H3PO4-mediated Si–N bond cleavage in the Si(NH2)2(OH)-NHSiH3 cluster model of SiN_x in water, 1 M etchant, 3 more waters treated explicitly, associative channel
functional: ωB97M-V/SMD//B3LYP-D4
remark: this method missed its lab check
electronic energy of the second transition state relative to the separated reactants (2 H transfers): -104.8 kJ/mol
electronic energy of the second intermediate relative to the separated reactants (adduct): -148.0 kJ/mol
electronic energy of the third transition state relative to the separated reactants (Si-O forms): -105.3 kJ/mol

hydrolytic Si-O cleavage of SiF3-OB(OH)2 (a cluster representing borosilicate glass) by aqueous acid (H3O⁺), 1 M etchant, 3 more waters treated explicitly, associative channel
functional: ωB97M-V/SMD//B3LYP-D4
remark: this method missed its lab check; probably too high, as the hydronium must stay beside the bond
electronic energy of the second transition state relative to the separated reactants (H transfer): -16.5 kJ/mol
electronic energy of the second intermediate relative to the separated reactants (adduct): -28.4 kJ/mol
electronic energy of the third transition state relative to the separated reactants (H transfer): -16.0 kJ/mol
electronic energy of the third intermediate relative to the separated reactants (adduct): -22.8 kJ/mol

ZrF3-NHZr(OH)3 + HF/H3O⁺ reaction (aq, Zr–N cleavage, cluster model of oxidized Zr nitride surface), 1 M pre-complexed etchant, +3 explicit H2O, new metal-ligand bond forms first
functional: ωB97M-V/SMD//B3LYP-D4
remark: this method missed its lab check; includes the metal's uptake of water; the metal may hold too few waters; forms with a further bridge, which can be much lower, were left out
electronic energy of the second transition state relative to the separated reactants (Zr-N breaks): -283.6 kJ/mol

oxidation of the Si–C bond in Si(OH)F2-CH3 (a cluster model of a low-k organosilicate dielectric) by aqueous H2SO5, 1 mol dm⁻³ preassociated etchant, 3 further water molecules treated explicitly, oxidation in more than one elementary step
functional: ωB97M-V/SMD//B3LYP-D4
remark: this method missed its lab check; probably too high, as this functional overestimates saddles with a long O-O bond
electronic energy of the second transition state relative to the separated reactants (C-O forms, Si-C breaks, O-O breaks and 2 H transfers): 112.0 kJ/mol